Computed values

Fe3Al7N10 (R3m) by DFT-r2SCAN => ρ 3.89 g/cm3, formation energy with respect to competing phases 17 meV/atom, cohesion energy 5.52 eV/atom
Cs3Mg3VW3O16 (R3c, #161) by r²SCAN+U => ρ 4.75 g/cm3, formation energy with respect to competing phases 43 meV/atom
ErPd5As (P4/mmm, #123) by DFT-r2SCAN => ρ 11.03 g/cm3, formation energy with respect to competing phases -51 meV/atom, DOS(EF) 0.26 per eV per atom
ZrNb2C3 (P-3m1, #164) by DFT-r2SCAN => ρ 7.34 g/cm3, formation energy with respect to competing phases 5 meV/atom, cohesion energy 7.68 eV/atom, DOS(EF) 0.27 per eV per atom
Ag3Ge5P6 (I-43m, #217) by DFT-r2SCAN => ρ 5.21 g/cm3, formation energy with respect to competing phases -13 meV/atom, cohesion energy 3.50 eV/atom
PtSiS (R3) by r²SCAN+rVV10 => ρ 8.72 g/cm3, formation energy with respect to competing phases 11 meV/atom, cohesion energy 5.50 eV/atom
Cu2MgIn2S5 (Cm, #8) by DFT-r2SCAN => ρ 4.18 g/cm3, formation energy with respect to competing phases 23 meV/atom, cohesion energy 3.73 eV/atom
HfCl2 (P6_3/mmc, #194) by rev-vdW-DF2 => ρ 6.66 g/cm3, formation energy with respect to competing phases 3 meV/atom
V2O5 (P4/n, #85) by r²SCAN+rVV10 => ρ 3.59 g/cm3, cohesion energy 5.93 eV/atom [measured: V2O5 (Pmmn): density 3370 kg/m³ (298 K); V2O5 (orthorhombic, Pmmn): cohesive energy 3802 kJ/mol, or 5.629 eV per atom (atomization energy at 0 K)]
BeAlAsTe (P6_3mc, #186) by DFT-r2SCAN => ρ 4.34 g/cm3, formation energy with respect to competing phases 19 meV/atom
CsHf3Bi4Sb (P6/mmm, #191) by DFT-r2SCAN => ρ 8.91 g/cm3, formation energy with respect to competing phases 10 meV/atom, cohesion energy 3.88 eV/atom, DOS(EF) 0.43 per eV per atom
KLaIn4I8 (I-4, #82) by r²SCAN+rVV10 => ρ 5.08 g/cm3, formation energy with respect to competing phases 40 meV/atom, cohesion energy 2.97 eV/atom
CrSb2 (C2/c, #15) by DFT-r2SCAN => ρ 6.42 g/cm3, formation energy with respect to competing phases 163 meV/atom, cohesion energy 2.79 eV/atom, DOS(EF) 0.34 per eV per atom [measured: CrSb2 (loellingite, Pnnm): density 7.24 g/cm³]
GeSe (Pmc21), no spin by optB86b-vdW => ρ 5.28 g/cm3 [measured: GeSe (orthorhombic, Pnma): density 5.6 g/cm³ (298 K)]
EuPd3Se4 (Pm-3n, #223) by DFT-r2SCAN => ρ 7.51 g/cm3, formation energy with respect to competing phases -1 meV/atom, cohesion energy 3.95 eV/atom, DOS(EF) 0.65 per eV per atom
ScZrNb4Cu3 (Fmmm) by DFT-r2SCAN => ρ 7.56 g/cm3, formation energy with respect to competing phases 157 meV/atom, cohesion energy 5.18 eV/atom, DOS(EF) 1.01 per eV per atom